Calculated properties

* ordered CoSe₀.₅S₁.₅ (space group P3̄m1, No. 164): r2SCAN+rVV10 nearest neighbours (Co–S) 2.23 Å, nearest neighbours (Co–Se) 2.35 Å